crystal  space group  case  theory  nearest-neighbour Li–Se distance, charge state +1 [Å]  Li off-site displacement, q = +1 [Å]
MgZn7Se8  F-43m, No. 216  Li replacing Mg, alloy with ordered site occupancies  DD-RSH-CAM  2.33  0.50